DFT results

When a Si atom (bonded to 4 Cl) of intact adsorbed SiCl4 on pristine C54 TiSi$_2$(001) (coverage 0.64 per nm²) is calculated with PBEsol ΔSCF on r²SCAN+rVV10 geometries (remark: not checked against measurements; the thin slab distorts; the surface is metastable, as it has a lower form; at best metastable, as a reacted form is lower), the Si 2p3/2 BE shift from Si with 4 bonded Cl neighbors in SiCl$_4$ vapor (WF of the adsorbate-free surface added) is -2.95 eV.